Calculated properties

hexagonal barium palladium oxide (BaPdO3) (P63mc) by GGA-PBEsol → volume 14.8 Å³ per atom
tetragonal niobium fluoride (NbF4) (I4/mmm), -2% uniaxial deformation along [100] by HSE06 → calculated band gap 0.00 eV
cubic lanthanum scandium sulfide (La3ScS) (Pm-3m) by LDA → volume 32.1 Å³ per atom
rhombohedral Ag5Sn intermetallic (R32) by r²SCAN → resistivity from phonons at 300 K (in the basal plane) 11.31 μΩ cm, resistivity from phonons at 300 K (along c) 9.903 μΩ cm, electron-phonon coupling constant λ 0.366, electrons' mean free path at 300 K 13.06 nm
hexagonal ZrNiAgAl intermetallic (P-6m2) by BLYP → density of states within about 0.2 eV of the Fermi level 0.561 states/eV per atom
orthorhombic CaZn2Al2 intermetallic (Fmmm) by LDA → volume 18.0 Å³ per atom
rhombohedral cadmium iridium fluoride (CdIrF6) (R-3) by SevenNet-l3i5 (machine-learned potential) → volume 16.1 Å³ per atom
rhombohedral gallium aluminum nitride (GaAl3N4) (R3m) by r²SCAN → lattice constant a 3.113 Å, lattice constant c 30.51 Å, density 4.023 g/cm³, mean distance to the nearest neighbour 1.894 Å, shortest distance from Ga to its first shell of neighbours 1.927 Å, longest distance from Ga to its first shell of neighbours 1.960 Å